Calculated properties

r²SCAN+rVV10 gives orthorhombic IrSbSe (Pmn2_1) an E_form of -0.5 eV per atom.